{"formula": "Ba6SrZr(BO3)6", "sg": "R-3, #148", "case": "negative charge carriers (e⁻)", "xc": "r2SCAN + spin-orbit coupling", "remark": "The electrons are so heavy that they may hop rather than move in bands, which the calculation assumes", "thermoelectric power at 300 K and a carrier density of 1e+18 cm⁻³ [μV K⁻¹]": -723, "thermoelectric power at 300 K and a carrier density of 1e+19 cm⁻³ [μV K⁻¹]": -525, "thermoelectric power at 300 K and a carrier density of 1e+20 cm⁻³ [μV K⁻¹]": -328, "thermoelectric power at 300 K and a carrier density of 1e+21 cm⁻³ [μV K⁻¹]": -142}
{"formula": "La2CuPdO6", "sg": "P2_1/c, #14", "xc": "r2SCAN", "remark": "has imaginary modes; without LO-TO splitting", "highest-frequency Γ mode without LO–TO splitting [cm^-1]": 556}